Task: estimate the harmonic transition-state theory on RPBE//rev-vdW-DF2 result for the dissociation of adsorbed OH into adsorbed H and O on Co(0001).
Answer: log10 of the forward rate constant in s⁻¹ (200 °C) 3.9, log10 of the forward rate constant in s⁻¹ (300 °C) 5.5, log10 of the forward rate constant in s⁻¹ (400 °C) 6.6 and log10 of the backward rate constant in s⁻¹ (300 °C, per site at unit coverages) 2.9